Relaxed structures from a DFT study of an O vacancy near the interface of amorphous SiO2 on β-Ga2O3(-201)

They can include metastable forms and reference structures, such as a clean host or a free molecule. Learned potentials proposed many of the starting structures, and made any amorphous part.

A reaction's end (Ga60H2O156Si33), relaxed in r2SCAN:
251
Lattice="10.5862 0 0 0.3246 10.5813 0 0 0 27.0751" pbc="T T T"
Ga 8.011 0.58 0.375
Ga 4.107 6.843 0.357
Ga 10.287 2.885 0.622
Ga 1.78 4.763 0.673
O 9.792 1.107 0.841
O 3.531 5.159 0.867
O 5.847 7.168 0.916
O 8.074 9.382 0.898
O 1.441 3.037 1.127
O 8.994 6.551 1.075
O 2.06 0.343 1.233
Ga 6.4 8.835 1.316
O 10.78 8.882 1.264
O 6.961 1.634 1.403
O 6.325 4.469 1.449
O 3.043 8.005 1.406
O 4.134 2.372 1.465
O 5.149 10.104 1.493
O 9.095 3.859 1.556
O 0.855 5.978 1.673
Ga 4.587 4.077 2.206
Ga 0.176 0.076 2.272
Ga 5.337 1.202 2.319
Ga 7.471 3.227 2.288
Ga 6.622 6.095 2.322
Ga 9.062 8.44 2.261
Ga 2.496 2.089 2.401
Ga 1.481 7.546 2.437
Ga 3.547 9.606 2.41
Ga 9.725 5.448 2.53
O 7.238 7.983 2.977
O 0.82 1.513 3.317
O 1.735 9.311 3.329
O 9.555 10.039 3.256
O 3.521 0.73 3.447
O 5.814 2.86 3.437
O 3.018 3.657 3.405
O 7.993 5.303 3.442
O 5.114 5.665 3.378
O 10.092 7.279 3.411
O 6.391 0.086 3.617
O 8.56 2.269 3.638
O 0.16 4.368 3.721
O 4.573 8.536 3.663
O 2.346 6.523 3.777
Ga 8.061 0.592 4.145
Ga 10.256 2.669 4.186
Ga 1.876 4.803 4.209
Ga 4.075 6.867 4.231
Ga 6.237 9.027 4.246
Ga 5.642 3.061 5.24
Ga 1.584 9.414 5.212
Ga 3.462 0.912 5.289
Ga 7.824 5.208 5.28
Ga 9.978 7.31 5.272
O 7.327 3.538 5.848
O 1.071 7.761 5.843
O 3.258 9.82 5.846
O 5.14 1.391 5.859
O 9.512 5.639 5.885
O 0.1 0.028 5.991
O 7.939 0.699 6.025
O 4.484 4.239 6.041
O 6.633 6.412 5.992
O 8.768 8.503 5.963
O 2.298 2.116 6.052
O 10.136 2.793 6.055
O 1.716 4.895 6.073
O 3.893 7.02 6.076
O 6.061 9.154 6.067
Ga 8.358 2.438 7.044
Ga 5.107 5.78 7.046
Ga 2.127 6.652 7.034
Ga 9.44 10.025 7.007
Ga 6.148 0.339 7.097
Ga 0.747 1.538 7.065
Ga 2.942 3.638 7.061
Ga 10.559 4.526 7.087
Ga 7.248 7.916 7.079
Ga 4.282 8.782 7.103
O 3.325 5.389 8.043
O 9.561 1.197 8.064
O 6.834 1.852 8.13
O 1.151 3.289 8.125
O 8.999 3.933 8.133
O 0.611 6.06 8.126
O 5.492 7.535 8.066
O 2.742 8.151 8.116
O 7.675 9.662 8.054
O 4.908 10.336 8.101
O 10.474 8.936 8.206
O 1.758 0.465 8.313
O 3.963 2.598 8.338
O 6.14 4.715 8.273
O 8.307 6.811 8.257
Ga 7.824 5.14 8.85
Ga 9.999 7.268 8.792
Ga 1.572 9.366 8.835
Ga 5.654 3.044 8.891
Ga 3.436 0.929 8.957
Ga 9.445 1.282 9.908
Ga 3.181 5.478 9.854
Ga 5.286 7.684 9.928
Ga 7.503 9.793 9.922
Ga 0.995 3.408 9.997
O 4.847 5.967 10.421
O 7.023 8.074 10.358
O 9.237 10.191 10.368
O 0.51 1.738 10.561
O 2.676 3.861 10.564
O 9.887 7.308 10.645
O 5.692 3.199 10.742
O 7.702 5.191 10.717
O 4.208 8.935 10.659
O 1.372 9.314 10.667
O 6.038 0.333 10.78
O 3.236 1.156 10.775
O 10.374 4.562 10.824
O 2.18 6.569 10.987
O 8.405 2.228 11.191
Ga 7.992 7.029 11.565
Ga 10.287 9.147 11.612
Ga 5.859 4.895 11.686
Ga 0.394 6.16 11.727
Ga 2.728 8.444 11.775
Ga 6.529 1.81 11.889
Ga 3.639 2.757 11.928
Ga 8.847 4.066 11.89
Ga 1.549 0.771 11.953
Ga 4.75 10.442 11.95
O 8.687 8.625 12.42
O 10.454 0.148 12.627
O 6.401 6.443 12.579
O 4.267 4.407 12.678
O 3.005 10.074 12.687
O 4.879 1.602 12.765
Ga 3.032 5.726 12.751
O 9.069 5.954 12.844
O 0.828 7.853 12.842
O 2.031 2.355 12.938
Ga 9.193 1.383 12.956
O 7.186 3.655 12.981
O 1.342 5.152 13.022
O 3.678 7.36 13.02
O 5.739 9.325 13.156
O 7.544 0.699 13.281
O 9.813 3.069 13.268
Ga 7.514 9.474 13.517
Ga 0.927 3.541 13.833
Ga 5.426 7.572 13.756
Si 8.493 6.578 14.34
O 7.393 7.793 14.475
Si 0.693 7.856 14.496
H 5.118 3.143 14.73
Si 7.221 3.799 14.651
O 9.798 7.342 14.897
O 0.998 9.373 14.947
O 7.943 5.21 15.041
O 5.701 3.774 15.169
O 7.927 2.506 15.339
O 1.624 6.776 15.261
O 4.836 7.241 15.427
O 0.715 4.21 15.495
O 9.317 0.351 15.654
H 4.093 5.141 15.777
Si 0.565 10.433 16.081
O 1.175 1.177 16.234
Si 1.061 5.585 16.257
Si 8.173 1.284 16.37
O 3.08 3.01 16.57
O 6.892 0.386 16.825
Si 4.864 8.03 16.788
O 3.906 9.368 16.831
Si 3.56 4.515 16.963
O 6.401 8.504 17.126
O 10.42 6.111 17.171
Si 2.049 2.029 17.334
O 2.218 5.337 17.354
O 0.564 9.605 17.445
O 8.822 1.886 17.705
Si 6.768 9.837 17.955
O 4.27 7.183 18.052
O 3.022 1.063 18.158
O 7.986 4.316 18.341
O 4.489 4.589 18.307
Si 3.813 10.124 18.272
O 1.131 2.79 18.426
Si 10.442 6.363 18.767
O 5.38 10.178 18.779
Si 8.321 2.834 18.904
Si 1.013 9.203 18.942
Si 4.772 6.018 19.043
O 8.02 9.597 18.964
O 6.351 6.276 19.178
O 8.909 6.638 19.198
O 0.746 7.636 19.183
O 2.603 9.452 19.156
Si 7.748 5.549 19.383
O 6.971 2.237 19.583
O 0.399 5.075 19.562
Si 0.474 3.48 19.737
O 9.57 2.871 19.928
O 10.556 10.075 19.856
Si 8.987 9.82 20.255
O 4.11 6.085 20.516
O 7.777 4.891 20.848
Si 6.838 1.538 21.05
O 8.036 0.464 21.094
O 1.258 3.219 21.106
O 5.377 0.862 21.236
O 9.052 8.577 21.298
O 3.213 10.295 21.728
Si 4.032 0.844 22.131
O 3.409 2.32 22.122
Si 4.263 5.652 22.075
O 7.128 2.66 22.178
Si 7.124 4.277 22.184
O 5.576 4.726 22.282
Si 2.229 3.383 22.372
O 2.92 4.836 22.491
O 0.826 8.764 22.572
Si 9.758 8.619 22.756
Si 2.09 9.777 22.837
O 4.442 6.942 23.033
O 1.092 0.573 23.321
O 8.088 4.816 23.357
O 9.259 7.273 23.525
O 9.193 9.951 23.51
O 4.48 0.562 23.662
O 1.378 3.09 23.749
O 3.017 9.23 24.041
Si 8.199 6.204 24.177
O 6.697 6.726 24.319
Si 0.817 1.719 24.399
Si 5.183 7.25 24.46
Si 4.349 9.963 24.647
O 9.818 1.6 24.721
O 5.473 8.835 24.731
Si 8.933 0.214 24.881
O 4.247 6.71 25.643
O 7.617 0.661 25.673
O 8.688 5.833 25.655
O 1.532 1.435 25.846
O 9.939 9.709 25.903
O 3.707 0.011 26.108
O 0.24 7.231 26.297
O 1.817 9.371 26.351
Si 2.21 0.202 26.67
O 10.724 4.636 26.695
Si 0.378 8.78 26.685
Si 9.8 6.045 26.773

A reaction's end (Ga60H2O156Si33), relaxed in r2SCAN:
251
Lattice="10.5862 0 0 0.3246 10.5813 0 0 0 27.0751" pbc="T T T"
Ga 4.104 6.851 0.308
Ga 8.002 0.601 0.389
Ga 10.269 2.895 0.662
Ga 1.765 4.77 0.702
O 9.794 1.109 0.848
O 3.521 5.174 0.837
O 5.83 7.183 0.909
O 8.055 9.4 0.905
O 1.438 3.029 1.118
O 8.972 6.54 1.063
O 2.084 0.331 1.225
Ga 6.382 8.847 1.344
O 10.769 8.89 1.276
O 6.948 1.647 1.426
O 3.04 8.007 1.396
O 4.125 2.384 1.49
O 6.301 4.479 1.471
O 5.141 10.12 1.538
O 9.075 3.865 1.591
O 0.839 5.982 1.702
Ga 4.563 4.096 2.227
Ga 0.159 0.079 2.294
Ga 7.447 3.242 2.328
Ga 6.589 6.109 2.339
Ga 9.041 8.46 2.284
Ga 5.324 1.218 2.361
Ga 2.482 2.098 2.416
Ga 1.487 7.548 2.447
Ga 3.533 9.612 2.437
Ga 9.698 5.464 2.555
O 7.209 7.998 2.987
O 0.796 1.528 3.322
O 1.714 9.317 3.344
O 9.532 10.053 3.275
O 2.983 3.686 3.405
O 5.082 5.682 3.394
O 10.045 7.285 3.43
O 3.493 0.748 3.476
O 5.789 2.875 3.474
O 7.957 5.31 3.464
O 6.375 0.095 3.651
O 8.541 2.274 3.67
O 0.139 4.378 3.746
O 4.548 8.537 3.689
O 2.327 6.535 3.804
Ga 8.042 0.601 4.191
Ga 10.235 2.681 4.221
Ga 1.85 4.818 4.254
Ga 4.053 6.872 4.284
Ga 6.206 9.04 4.281
Ga 1.541 9.419 5.245
Ga 3.413 0.934 5.323
Ga 5.595 3.077 5.284
Ga 7.772 5.222 5.31
Ga 9.934 7.318 5.302
O 5.097 1.402 5.89
O 7.285 3.548 5.881
O 9.463 5.644 5.905
O 1.028 7.766 5.869
O 3.218 9.834 5.861
O 0.05 0.036 6.026
O 6.577 6.417 6.029
O 8.721 8.509 6.003
O 7.891 0.711 6.066
O 2.253 2.14 6.09
O 10.093 2.808 6.09
O 4.434 4.254 6.088
O 1.678 4.912 6.115
O 3.849 7.027 6.123
O 6.017 9.162 6.101
Ga 6.096 0.355 7.14
Ga 0.696 1.556 7.103
Ga 8.301 2.454 7.091
Ga 2.893 3.665 7.132
Ga 10.505 4.541 7.124
Ga 5.051 5.787 7.117
Ga 2.081 6.663 7.102
Ga 7.198 7.918 7.121
Ga 4.232 8.796 7.136
Ga 9.387 10.035 7.056
O 9.496 1.215 8.106
O 3.275 5.408 8.131
O 0.535 6.076 8.145
O 5.447 7.543 8.109
O 2.681 8.196 8.126
O 7.615 9.673 8.098
O 4.856 10.35 8.133
O 6.778 1.87 8.188
O 1.1 3.308 8.171
O 8.951 3.942 8.19
O 1.699 0.481 8.338
O 6.099 4.713 8.328
O 8.246 6.807 8.306
O 10.406 8.945 8.267
O 3.918 2.605 8.384
Ga 7.773 5.14 8.929
Ga 9.935 7.271 8.85
Ga 1.508 9.385 8.878
Ga 3.376 0.939 8.987
Ga 5.594 3.057 8.979
Ga 9.332 1.347 9.952
Ga 0.943 3.423 10.048
Ga 3.127 5.523 9.987
Ga 5.267 7.667 9.974
Ga 7.419 9.825 9.968
O 6.991 8.093 10.418
O 9.143 10.253 10.428
O 4.822 5.961 10.478
O 0.403 1.77 10.596
O 2.624 3.877 10.619
O 9.812 7.296 10.705
O 4.18 8.92 10.692
O 1.307 9.419 10.714
O 5.97 0.374 10.84
O 3.142 1.142 10.8
O 5.598 3.228 10.83
O 7.652 5.192 10.804
O 2.023 6.777 10.756
O 10.351 4.574 10.948
O 8.306 2.3 11.301
Ga 7.971 7.036 11.627
Ga 10.214 9.168 11.629
Ga 0.509 6.176 11.698
Ga 5.74 4.914 11.819
Ga 2.691 8.365 11.753
Ga 1.478 0.697 11.917
Ga 6.405 1.855 12.006
Ga 3.534 2.8 12.015
Ga 8.774 4.143 12.015
Ga 4.654 10.456 11.961
O 8.641 8.646 12.477
O 6.351 6.493 12.63
O 10.373 0.166 12.665
O 2.93 9.999 12.704
O 4.741 1.586 12.813
O 4.197 4.408 12.839
O 1.916 2.304 12.932
O 0.672 7.83 12.853
Ga 9.118 1.411 12.959
O 1.426 5.155 13.019
O 8.92 5.923 12.986
O 3.638 7.275 13.004
O 6.864 3.7 13.196
O 5.686 9.389 13.195
O 7.467 0.751 13.369
O 9.674 3.109 13.387
Ga 7.469 9.515 13.544
Ga 3.11 5.669 13.623
Ga 5.362 7.651 13.706
Ga 0.846 3.544 13.754
Si 8.353 6.556 14.455
Si 0.528 7.828 14.489
O 7.373 7.869 14.545
Si 6.734 3.915 14.867
O 0.803 9.346 14.952
O 1.675 6.85 15.088
O 9.751 7.156 15.076
O 7.622 5.279 15.191
O 4.835 7.262 15.402
O 9.252 0.481 15.549
O 7.481 2.579 15.513
O 0.791 4.186 15.47
O 3.259 5.141 15.561
Si 1.627 5.459 15.96
Si 0.453 10.459 16.057
O 1.145 1.135 16.258
Si 8.076 1.319 16.329
O 3.148 2.879 16.294
Si 4.399 3.981 16.318
Si 4.862 8.073 16.746
O 6.864 0.331 16.829
H 5.545 1.693 16.835
O 3.945 9.441 16.779
O 6.397 8.486 17.149
Si 2.105 2.064 17.208
O 5.444 2.554 17.274
O 1.077 5.9 17.398
O 0.422 9.608 17.423
O 8.857 1.762 17.661
O 4.488 4.696 17.826
O 4.251 7.252 18.02
Si 6.774 9.797 17.988
O 3.096 1.151 18.112
H 5.044 2.363 18.135
O 8.047 4.171 18.165
Si 3.819 10.183 18.224
O 1.277 2.943 18.301
Si 0.227 6.274 18.726
O 9.184 6.424 18.651
Si 8.411 2.755 18.836
Si 4.874 5.969 18.766
O 6.485 6.19 18.803
O 5.379 10.217 18.773
Si 0.983 9.247 18.897
O 8.009 9.568 19.012
Si 7.909 5.507 19.074
O 2.568 9.55 19.058
O 0.782 7.688 19.243
O 7.06 2.196 19.562
Si 0.605 3.453 19.698
O 0.545 5.069 19.742
O 9.689 2.852 19.815
O 10.568 10.115 19.845
O 4.302 5.904 20.285
Si 9.021 9.818 20.27
O 7.917 5.012 20.619
O 1.377 3.043 21.037
O 8.136 0.477 21.116
Si 6.962 1.565 21.067
O 5.519 0.869 21.302
O 9.1 8.571 21.302
O 3.331 10.267 21.711
Si 4.391 5.596 21.893
Si 7.313 4.383 21.992
O 3.547 2.297 22.095
O 7.346 2.762 22.072
O 5.742 4.737 22.117
Si 4.14 0.816 22.155
Si 2.338 3.332 22.301
O 3.032 4.79 22.29
O 0.884 8.793 22.527
Si 9.822 8.672 22.762
Si 2.167 9.778 22.805
O 4.506 6.87 22.895
O 8.273 4.945 23.153
O 1.197 0.594 23.266
O 9.29 10.027 23.495
O 9.308 7.369 23.575
O 4.509 0.551 23.705
O 1.504 3.089 23.697
O 3.054 9.194 24.018
Si 8.264 6.235 24.129
O 6.72 6.634 24.247
Si 0.955 1.718 24.382
Si 5.213 7.191 24.356
O 5.536 8.778 24.576
Si 4.399 9.895 24.636
O 9.964 1.603 24.751
Si 9.018 0.255 24.897
O 8.716 5.809 25.604
O 4.277 6.718 25.573
O 7.702 0.744 25.665
O 1.72 1.409 25.791
O 9.932 9.693 25.907
O 4.101 10.427 26.136
O 0.235 7.225 26.314
O 1.807 9.368 26.335
Si 2.278 0.153 26.673
O 10.708 4.633 26.719
Si 0.375 8.776 26.701
Si 9.785 6.039 26.772

A reaction's end (Ga60H2O156Si33), relaxed in r2SCAN:
251
Lattice="10.5862 0 0 0.3246 10.5813 0 0 0 27.0751" pbc="T T T"
Ga 4.118 6.873 0.317
Ga 8.024 0.592 0.418
Ga 10.296 2.877 0.652
Ga 1.78 4.772 0.671
O 3.541 5.177 0.801
O 9.815 1.095 0.863
O 5.857 7.181 0.898
O 8.086 9.385 0.908
O 1.468 3.028 1.096
O 8.965 6.507 1.066
O 2.103 0.294 1.247
Ga 6.407 8.843 1.338
O 10.771 8.866 1.276
O 6.974 1.646 1.44
O 3.076 8 1.433
O 4.153 2.382 1.477
O 6.333 4.473 1.454
O 5.167 10.117 1.527
O 9.109 3.846 1.592
O 0.867 5.982 1.685
Ga 4.591 4.1 2.201
Ga 0.195 0.068 2.297
Ga 7.476 3.244 2.33
Ga 6.632 6.103 2.315
Ga 9.067 8.459 2.295
Ga 5.347 1.217 2.358
Ga 2.512 2.103 2.402
Ga 1.507 7.543 2.45
Ga 3.566 9.61 2.447
Ga 9.733 5.453 2.541
O 7.241 7.991 2.986
O 0.834 1.53 3.309
O 1.741 9.314 3.347
O 9.565 10.051 3.278
O 3.018 3.689 3.386
O 5.114 5.685 3.367
O 10.085 7.278 3.423
O 3.534 0.753 3.468
O 5.82 2.88 3.466
O 7.991 5.3 3.452
O 6.408 0.092 3.644
O 8.575 2.276 3.671
O 0.178 4.379 3.737
O 4.586 8.542 3.695
O 2.359 6.535 3.803
Ga 8.073 0.604 4.18
Ga 10.274 2.682 4.204
Ga 1.89 4.815 4.244
Ga 4.09 6.869 4.266
Ga 6.248 9.036 4.276
Ga 1.601 9.422 5.242
Ga 3.473 0.941 5.314
Ga 5.649 3.086 5.274
Ga 7.828 5.229 5.297
Ga 9.995 7.32 5.294
O 5.157 1.41 5.883
O 7.339 3.557 5.872
O 9.519 5.65 5.895
O 1.086 7.771 5.867
O 3.277 9.843 5.855
O 0.114 0.049 6.005
O 6.64 6.428 6.018
O 8.786 8.52 5.987
O 7.947 0.719 6.055
O 2.32 2.155 6.074
O 10.155 2.817 6.073
O 4.494 4.266 6.079
O 1.739 4.917 6.106
O 3.91 7.033 6.11
O 6.076 9.17 6.095
Ga 9.456 10.046 7.031
Ga 6.161 0.367 7.132
Ga 0.767 1.567 7.079
Ga 8.365 2.464 7.069
Ga 2.958 3.675 7.125
Ga 10.573 4.548 7.107
Ga 5.114 5.799 7.104
Ga 2.15 6.67 7.092
Ga 7.265 7.931 7.105
Ga 4.3 8.806 7.124
O 9.572 1.223 8.071
O 3.344 5.419 8.126
O 0.604 6.083 8.129
O 5.516 7.554 8.098
O 2.753 8.206 8.115
O 7.688 9.684 8.08
O 4.923 10.358 8.127
O 6.848 1.88 8.175
O 1.173 3.317 8.155
O 9.021 3.949 8.169
O 10.484 8.968 8.245
O 1.774 0.502 8.319
O 6.169 4.73 8.311
O 8.324 6.831 8.288
O 3.992 2.617 8.375
Ga 10.019 7.293 8.823
Ga 7.849 5.16 8.892
Ga 1.588 9.405 8.858
Ga 3.449 0.953 8.981
Ga 5.67 3.075 8.961
Ga 9.429 1.355 9.904
Ga 7.508 9.834 9.945
Ga 1.035 3.437 10.03
Ga 3.203 5.541 9.986
Ga 5.346 7.682 9.96
O 7.071 8.109 10.405
O 9.23 10.268 10.404
O 4.904 5.977 10.472
O 0.486 1.787 10.587
O 2.717 3.883 10.606
O 2.101 6.798 10.744
O 9.92 7.348 10.676
O 4.269 8.925 10.706
O 1.408 9.46 10.692
O 6.037 0.367 10.806
O 3.223 1.154 10.797
O 5.7 3.249 10.817
O 7.749 5.228 10.761
O 10.445 4.595 10.913
O 8.381 2.298 11.214
Ga 8.077 7.061 11.588
Ga 10.313 9.194 11.596
Ga 0.574 6.204 11.694
Ga 5.83 4.933 11.799
Ga 2.768 8.372 11.759
Ga 1.573 0.707 11.906
Ga 6.497 1.839 11.941
Ga 8.847 4.15 11.946
Ga 3.624 2.816 12.014
Ga 4.745 10.456 11.966
O 8.744 8.671 12.462
O 6.482 6.482 12.621
O 10.467 0.175 12.651
O 3.026 10.012 12.706
O 4.848 1.601 12.784
O 4.296 4.425 12.831
O 0.855 7.919 12.832
Ga 9.196 1.415 12.857
O 2.008 2.325 12.94
O 9.137 6.01 12.889
O 1.546 5.181 12.97
O 3.75 7.278 13.005
O 7.134 3.76 13.117
O 5.791 9.388 13.219
O 7.556 0.763 13.304
O 9.75 3.1 13.294
Ga 3.204 5.675 13.639
Ga 7.581 9.524 13.555
Ga 0.893 3.584 13.672
Ga 5.483 7.636 13.684
Si 8.614 6.624 14.385
O 7.507 7.836 14.527
Si 0.734 7.949 14.469
Si 7.179 3.989 14.771
O 9.937 7.314 15.017
O 0.934 9.461 14.99
O 8.156 5.251 15.127
O 1.815 6.883 15.069
O 0.591 4.328 15.31
O 5.745 4.496 15.384
H 5.652 5.471 15.438
O 4.933 7.093 15.37
O 7.552 2.574 15.501
O 9.11 0.337 15.649
O 3.115 4.994 15.642
Si 1.489 5.487 15.919
H 4.442 2.671 16.165
Si 0.319 10.376 16.171
Si 7.978 1.282 16.384
O 0.865 1.109 16.57
Si 3.789 3.851 16.699
Si 4.824 7.949 16.715
O 3.85 9.271 16.711
O 6.726 0.363 16.872
O 6.33 8.451 17.094
O 2.297 3.352 17.187
O 0.882 6 17.304
O 10.826 9.356 17.419
O 8.732 1.77 17.728
Si 1.76 1.922 17.67
O 3.1 1.066 17.917
O 4.163 7.085 17.934
O 4.478 4.527 18.012
Si 6.648 9.773 17.96
Si 3.719 10.085 18.124
O 7.867 4.171 18.204
Si 10.71 6.19 18.719
O 9.087 6.381 18.73
Si 4.79 5.901 18.833
O 5.235 10.059 18.76
Si 8.177 2.743 18.879
O 6.38 6.221 18.857
Si 0.848 9.117 18.906
O 2.42 9.53 18.955
O 7.878 9.508 18.988
O 0.991 2.216 19.051
Si 7.785 5.5 19.132
O 0.727 7.559 19.336
O 6.801 2.171 19.523
O 0.473 4.851 19.539
O 10.426 10.014 19.826
O 9.317 2.888 20.012
Si 0.287 3.315 20.008
O 4.19 5.913 20.341
Si 8.864 9.778 20.254
O 7.751 5.034 20.681
Si 6.757 1.542 21.03
O 7.939 0.451 21.06
O 5.306 0.875 21.286
O 8.937 8.561 21.326
O 0.857 3.283 21.499
O 3.138 10.261 21.664
O 3.228 2.312 21.897
Si 4.273 5.596 21.947
O 7.17 2.725 22.049
Si 7.163 4.347 22.032
Si 3.897 0.864 22.079
O 5.595 4.703 22.191
Si 2.155 3.389 22.444
O 2.913 4.814 22.381
O 0.745 8.8 22.526
Si 9.688 8.664 22.768
Si 2.017 9.79 22.799
O 4.425 6.893 22.905
O 8.122 4.899 23.201
O 1.074 0.617 23.282
O 9.173 10.023 23.51
O 9.221 7.337 23.574
O 4.231 0.679 23.657
O 1.568 3.068 23.939
O 2.93 9.217 24.001
Si 8.175 6.214 24.146
O 6.658 6.697 24.283
Si 5.158 7.279 24.329
O 5.462 8.886 24.392
Si 0.891 1.688 24.463
Si 4.285 9.952 24.561
O 9.886 1.623 24.781
Si 8.97 0.247 24.909
O 8.657 5.771 25.609
O 4.245 6.871 25.582
O 7.661 0.693 25.708
O 1.608 1.295 25.866
O 9.991 9.713 25.882
O 4.076 10.411 26.103
O 10.758 7.207 26.288
O 1.842 9.254 26.393
Si 2.265 0.07 26.699
O 10.701 4.622 26.707
Si 0.366 8.743 26.698
Si 9.747 6.008 26.757
